First-principles data

Calculations on a neutral B vacancy in AlBNP (space group P3m1) (36-atom cell) with PBE0 (remark: doubtful) yield a net magnetic moment of the simulation cell (spin only) of 0.500 μB and a maximum spin magnetic moment on a single atom of 0.055 μB.
With GGA-PBE, we obtain for a Sn_Hf⁰ center in HfSnO4 (space group Cmmm) (24-atom cell, from the pure elements) (remark: doubtful) a formation energy E_f of 5.60 eV.
With PET-OMat-S (machine-learned potential), we obtain for CdHgTe2 (space group P4/mmm) a ΔE_mix vs. Fm-3m CdTe and Fm-3m HgTe of -0.138 meV/atom.
With DFT-LDA, we obtain for a Li_Mg center in CaMg2S3O12 (space group P63/m) (1 in 4) (remark: doubtful: it includes the strain energy of another functional's geometry) a ΔE_sub of 4.01 eV.
With AM05, we obtain for the (010) C54 TiSi2 surface (space group Fddd) (8.3 Å film) (remark: doubtful: it includes the strain energy of another functional's geometry) a surface energy per unit area of 2.24 J/m2.
Calculations on AgReO4 (space group I41/a) with GGA-PBEsol yield a calculated energy band gap of 2.44 eV.
With GGA-PBEsol, we obtain for the (010) ordered Ga0.8Al0.2As surface (space group Cm) (8.0 Å film) a calculated smallest valence-to-conduction band gap at the same k-point of 1.292 eV. Measurements on Ga0.8Al0.2As (alloy, F-43m) find a band gap of 1.7 eV (film, host layers of quantum well solar cell).
With GGA-PBE, we obtain for a V_W⁰ center (site 2 of 2) in ordered W0.75Mo0.25Si2 (space group Pmmm) (24-atom cell) a mean outward relaxation of the nearest neighbours around the defect of -0.057 Å and a greatest distance moved by any host atom of 0.071 Å.
With GGA-PBE, we obtain for the (10-10) PbCdTe2 surface (space group R-3m) (3.9 Å film) (remark: doubtful: the gap is so narrow that the bands may be crossed or inverted) a calculated energy band gap of 0.11 eV.
Calculations on Co3NiCu2 (space group C2/m) with GGA-PBEsol (remark: doubtful: it includes the strain energy of another functional's geometry) yield an enthalpy of formation of 0.14 eV per atom.
With GGA-PBE, we obtain for the (110) surface of rock-salt SnAs (space group Fm-3m) (10.1 Å film) (remark: doubtful) a DOS near EF (about ±0.2 eV) of 0.668 states/eV per atom.
With DFT-LDA, we obtain for Y3In3Al2N8 (space group Cm) an enthalpy of formation of -1.06 eV per atom.
With WC, we obtain for the (11-20) TaCu surface (space group R-3m) (9.8 Å film) (remark: doubtful: it includes the strain energy of another functional's geometry) a surface energy per unit area of 2.33 J/m2.
Calculations on an O_F center in rutile MnF2 (space group P42/mnm) (1 in 16) with GGA-PBEsol yield a maximum spin magnetic moment on a single atom of 4.512 μB.
With HSE, we obtain for a Sb_Ge center (site 5 of 5) in GeC (space group Cm) (1 in 15) (remark: doubtful) a net magnetic moment of the simulation cell (spin only) of 0.111 μB and a maximum spin magnetic moment on a single atom of 0.010 μB.
Calculations on the (110) rock-salt LiH surface (18.3 Å film) with LAK yield a CBM depth below vacuum of 0.89 eV.
With DFT-LDA, we obtain for Na2FeCoF6 (space group C2/m) a lattice constant a of 10.04 Å, a unit cell dimension b of 2.886 Å and a cell parameter along the c axis of 7.286 Å.
Calculations on the (11-20) InAlZnO4 surface (space group R3m) (8.2 Å film) with HSEsol yield a calculated energy band gap of 3.10 eV.
Calculations on ordered LiTa0.5Nb0.5O3 (space group R3) with PW91 (remark: doubtful: it includes the strain energy of another functional's geometry) yield a ΔE_mix vs. R3c LiNbO3 and R3c LiTaO3 of 2.404 meV/atom.
With HSE06@PBE, we obtain for the (010) monoclinic HfO2 surface (7.7 Å film) a calculated energy band gap of 3.35 eV. As measured, bulk HfO2 (monoclinic, P21/c) has a band gap of 5.8 eV.
Calculations on Nb2GaC MAX phase with GGA-PBE yield a DOS near EF (about ±0.4 eV) of 0.419 states/eV per atom.
Calculations on WCrSi4 (space group C2/m) with GGA-PBEsol yield a lattice constant a of 8.279 Å, a unit cell dimension b of 3.141 Å, a cell parameter along the c axis of 6.255 Å, a theoretical density of 7.676 g/cm3, a mean distance to the closest neighbouring atom of 2.524 Å and a cell angle beta (conventional cell) of 112.1 °.
With DFT-LDA, we obtain for a Cu_Ni center (next to 4 Fe, 2 Ni, 3 Pd and 3 Pt) in Fe3Pt2Pd3Ni4 (space group P2/m) (25% Cu) a DOS near EF (about ±0.4 eV) of 0.958 states/eV per atom, a near-EF spin polarization of -53.95 %, a net magnetic moment of the simulation cell (spin only) of 12.99 μB and a maximum spin magnetic moment on a single atom of 3.067 μB.
Calculations on the (11-20) LaLuO3 surface (space group P3m1) (3.8 Å film) with GGA-PBE yield a CBM depth below vacuum of 1.65 eV.